First-principles data

Crystal  Case  Method  Remark  Equilibrium trap charge state with the Fermi level at Ev of GaN [e]  Thermodynamically stable charge state at EF = E_CBM in GaN [e]
nitrogen vacancy near the interface of (0001)-oriented GaN with Al2O3  depth 1.5 Å in the GaN, Ga-polar (0001) face against Al2O3, interface 1  HISS  one site in one model; shallow levels aren't counted; the defect moves or rebonds away from this site; includes a wider rearrangement of the stack  3  -1
oxygen vacancy near the interface of (1-100)-oriented GaN with SiO2  layer: amorphous SiO2, distance from interface 2: 1.4 Å, bonded atoms: 2 Si  r²SCAN  one site in one model; shallow levels aren't counted  2  0.00
an N dangling bond (backed by two Si and one Ga) near the interface of Si3N4 on the polar faces of GaN  1.1 Å into the amorphous Si3N4 from interface 1, the Ga face, (0001), of GaN against Si3N4  r²SCAN  one site in one model; shallow levels aren't counted  1  -1